- amorphous Ga-Zn oxide (Ga:Zn = 1:1), Ga atom (bonded to 4 O at 1.81 to 1.87 Å), defect-free, quenched sample 4: DFT-r2SCAN (remark: such values missed their lab check; a learned potential made the glass) C_Q(⁷¹Ga) 7.2 MHz, electric-field-gradient (EFG) asymmetry η 0.72
- a-Ga-Zn-O (cation ratio Ga:Zn = 5:1), Ga atom (bonded to 5 O; 3.89 Å from the defect) at an O vacancy (charge 0; the missing O was bonded to 2 Ga and 1 Zn; nearest metals Ga at 1.6 Å, Ga at 1.7 Å, Zn at 2.6 Å, Ga at 3.0 Å and Ga at 3.3 Å): LAK on r²SCAN geometries (remark: such values missed their lab check; a learned potential made the glass) C_Q(⁷¹Ga) -5.8 MHz
- amorphous InGaZnO_x (In/Ga/Zn molar ratio 1/4/1), Ga atom (bonded to 4 O; 3.55 Å from the defect) at an O vacancy holding two H (charge +2; as one H on metal and a hydroxyl; the missing O was bonded to 1 In, 1 Ga and 2 Zn; nearest metals Zn at 1.9 Å, Zn at 2.0 Å, Ga at 2.2 Å, In at 2.4 Å and Ga at 3.5 Å): HSE06 on r²SCAN geometries (remark: such values missed their lab check; a learned potential made the glass; the structure isn't a minimum in HSE06) C_Q(⁷¹Ga) 25.4 MHz
- a-In-Ga-O (cation ratio In:Ga = 1:5), Ga atom (bonded to 5 O; 2.74 Å from the defect) at interstitial H (charge +1; as a hydroxyl; nearest metals Ga at 2.3 Å, Ga at 2.5 Å, Ga at 2.7 Å, In at 2.9 Å and In at 3.1 Å): DFT-r2SCAN (remark: such values missed their lab check; a learned potential made the glass) C_Q(⁷¹Ga) 12.5 MHz, electric-field-gradient (EFG) asymmetry η 0.88
- amorphous Ga-Zn oxide (Ga:Zn = 2:1), Ga atom (bonded to 4 O; 3.67 Å from the defect) at interstitial H (charge -1; as H on metal; nearest metals Ga at 1.6 Å, Ga at 2.7 Å, Zn at 2.8 Å, Zn at 3.0 Å and Ga at 3.0 Å): DFT-r2SCAN (remark: such values missed their lab check; a learned potential made the glass; usually not the lowest form at this charge; includes a lasting rearrangement of the glass) C_Q(⁷¹Ga) -15.6 MHz, electric-field-gradient (EFG) asymmetry η 0.67
- amorphous InGaZnO_x (In/Ga/Zn molar ratio 3/2/1), Ga atom (bonded to 4 O at 1.85 to 1.91 Å), non-defective cell, melt-quench realization 6: HSE06 on r²SCAN geometries (remark: such values missed their lab check; a learned potential made the glass) C_Q(⁷¹Ga) 19.2 MHz
- amorphous Ga₂O₃, Ga atom (bonded to 4 O; 2.50 Å from the defect) at an O vacancy (charge +2; the missing O was bonded to 3 Ga; nearest metals Ga at 1.8 Å, Ga at 2.5 Å, Ga at 2.5 Å, Ga at 2.5 Å and Ga at 3.1 Å): DFT-r2SCAN (remark: such values missed their lab check; a learned potential made the glass; includes a lasting rearrangement of the glass) C_Q(⁷¹Ga) -13.4 MHz, electric-field-gradient (EFG) asymmetry η 0.13
- a-In-Ga-O (cation ratio In:Ga = 1:1), Ga atom (neighbours O at 1.84, 2.00, 2.00 and 2.05 Å; H at 1.64 Å; nearest metal In at 3.29 Å; 1.64 Å from the defect) at an O vacancy with one H 3.3 Å away (charge -1; as H on metal; the missing O was bonded to 1 In and 2 Ga; the metals nearest to the vacant site are In at 1.5 Å, Ga at 1.7 Å, Ga at 2.7 Å, Ga at 3.5 Å and In at 3.7 Å): LAK on r²SCAN geometries (remark: such values missed their lab check; a learned potential made the glass; metals trap two of the electrons, and in HSE06 such forms are almost never as stable as charge +1) C_Q(⁷¹Ga) 13.3 MHz, electric-field-gradient (EFG) asymmetry η 0.78
- amorphous InGaZnO4 (cooled at 3 K/ps), Ga atom (bonded to 5 O; to 6 O without the defect; 2.33 Å from the defect) at an O vacancy with one H 2.1 Å away (charge -1; as H on metal; the missing O was bonded to 2 In, 1 Ga and 1 Zn; the metals nearest to the vacant site are In at 1.3 Å, In at 2.1 Å, Ga at 2.3 Å, Zn at 2.7 Å and Ga at 3.4 Å): LAK on r²SCAN geometries (remark: such values missed their lab check; a learned potential made the glass; metals trap two of the electrons, and in HSE06 such forms are almost never as stable as charge +1) C_Q(⁷¹Ga) -11.2 MHz
- a-In-Ga-O (cation ratio In:Ga = 1:2), Ga atom (bonded to 4 O at 1.81 to 1.95 Å), non-defective cell, melt-quench realization 6: HSE06 on r²SCAN geometries (remark: such values missed their lab check; a learned potential made the glass) C_Q(⁷¹Ga) -23.7 MHz
- amorphous In-Ga-Zn oxide (In:Ga:Zn = 1:3:6), Ga atom (bonded to 4 O; 2.34 Å from the defect) at two interstitial H from a split H2 (charge 0; as one H on metal and a hydroxyl; the metals nearest to either H are Zn at 1.7 Å, Zn at 1.8 Å, Ga at 2.3 Å, Zn at 2.5 Å and In at 2.7 Å): HSE06 on r²SCAN geometries (remark: such values missed their lab check; a learned potential made the glass) C_Q(⁷¹Ga) -21.4 MHz
- amorphous InGaZnO_x (In/Ga/Zn molar ratio 2/3/1), Ga atom (bonded to 5 O; 3.25 Å from the defect) at an O vacancy with one H 2.1 Å away (charge -1; as H on metal; the missing O was bonded to 1 In and 2 Ga; the metals nearest to the vacant site are Ga at 1.6 Å, Ga at 1.6 Å, In at 2.3 Å, Ga at 3.5 Å and Ga at 3.8 Å): LAK on r²SCAN geometries (remark: such values missed their lab check; a learned potential made the glass; metals trap two of the electrons, and in HSE06 such forms are almost never as stable as charge +1) C_Q(⁷¹Ga) 15.1 MHz